Calculated properties

According to DFT-r2SCAN, Hf2ZrSiO8 (Cmm2) (on the lattice of Hf2TiSiO8) has a mean distance to the nearest neighbour of 1.883 Å and a mean distance from the Zr site to its 6 nearest neighbours of 2.055 Å. At the DFT-HSE06 level, Cs3TaSe3Te (Cmc21) (same cell size and shape as Rb3TaSe3Te) shows a mean distance to the nearest neighbour of 2.820 Å and a mean distance from the Cs site to its first shell of neighbours of 3.833 Å.